Computed values

Calculations on K3VO4 (potassium orthovanadate) (space group #31) with r2SCAN yield a ΔHf of -2.4 eV/atom. With PBE, we obtain for LuSm2O4I (space group #63) a ΔHf of -3.1 eV/atom. Calculations on LiSrO6 (space group #148) with PBE yield a ΔHf of -1.0 eV/atom. Calculations on WMoS3 (space group R3m) with r2SCAN+rVV10 yield a ΔHf of -0.5 eV/atom. Calculations on LiAgO (space group I4/mmm) with r2SCAN+rVV10 yield a ΔHf of -1.1 eV/atom. Calculations on chromium molybdenum fluoride (CrMoF6) (space group #150) with r2SCAN+U yield a ΔHf of -2.9 eV/atom. Calculations on Lu2Se3 (lutetium(III) selenide) (space group #62) with r2SCAN yield a ΔHf of -2.0 eV/atom. Calculations on CrCa2SbO6 (space group #163) with r2SCAN+U yield a ΔHf of -2.6 eV/atom. With r2SCAN, we obtain for lead copper oxide (PbCu2O2) (space group #14) a ΔHf of -0.8 eV/atom. With r2SCAN, we obtain for molybdenum beryllium carbide (Mo2Be10C7) (space group #166) a ΔHf of -0.3 eV/atom. Calculations on PtRb2I4Cl2 (space group #139) with r2SCAN+rVV10 yield a ΔHf of -1.1 eV/atom. Calculations on Ba2MgHfTe5 (space group Cmc21) with r2SCAN yield a ΔHf of -1.5 eV/atom. With r2SCAN+rVV10, we obtain for PdCl2 (space group Cm) a ΔHf of -0.6 eV/atom. Experiment gives PdCl2 (phase not stated) a formation enthalpy of -0.656 eV/atom (298 K). Calculations on calcium copper manganese oxide (Ca2CuMnO5) (space group #47) with r2SCAN+U yield a ΔHf of -2.3 eV/atom. With r2SCAN, we obtain for cadmium iron sulfide (CdFe3S4) (space group #215) a ΔHf of -0.5 eV/atom. With r2SCAN, we obtain for NbMn6Ir6 (space group Cmmm) a ΔHf of -0.5 eV/atom. With r2SCAN+rVV10, we obtain for La2PoTe (space group #166) a ΔHf of -1.7 eV/atom. Calculations on KBa2Mn2Bi5 (space group Cmcm) with r2SCAN yield a ΔHf of -0.6 eV/atom. Calculations on cobalt vanadium molybdenum oxide (CoVMoO6) (space group #113) with r2SCAN yield a ΔHf of -2.1 eV/atom. With r2SCAN, we obtain for copper manganese fluoride (Cu5Mn4F18) (space group #5) a ΔHf of -2.3 eV/atom. With r2SCAN+U, we obtain for NiTeO3·H2O (space group Cc) a ΔHf of -1.2 eV/atom. With r2SCAN+rVV10, we obtain for AlCu2PSe4 (space group #82) a ΔHf of -0.3 eV/atom. With r2SCAN, we obtain for KSbO3 (potassium metaantimonate) (space group #221) a ΔHf of -1.7 eV/atom. With r2SCAN, we obtain for WRe2Ni2Os intermetallic (space group #51) a ΔHf of 0.0 eV/atom. With r2SCAN+rVV10, we obtain for thallium bismuth tin sulfide (TlBiSn2S6) (space group #31) a ΔHf of -0.5 eV/atom. Calculations on tantalum cobalt beryllium boride (TaCo3BeB) (space group #191) with r2SCAN yield a ΔHf of -0.2 eV/atom. Calculations on Li3GdSb2 (space group P-3m1) with PBE yield a ΔHf of -0.8 eV/atom. With r2SCAN, we obtain for LiOsO3 (lithium osmate) (space group #62) a ΔHf of -1.5 eV/atom. With r2SCAN+rVV10, we obtain for ordered Rb0.5Na0.5MnP (space group #129) a ΔHf of -0.7 eV/atom. Calculations on CrSbF8 (space group #20) with r2SCAN+U yield a ΔHf of -2.7 eV/atom. Calculations on BaYb4O5 (space group I4/m) with r2SCAN yield a ΔHf of -3.0 eV/atom. With r2SCAN+rVV10, we obtain for TlIO3 (space group Pnma) a ΔHf of -0.6 eV/atom. In the lab, TlIO3 (phase not stated) shows a formation enthalpy of -63.9 kcal/mol, or -0.554 eV/atom (single crystal, 298 K).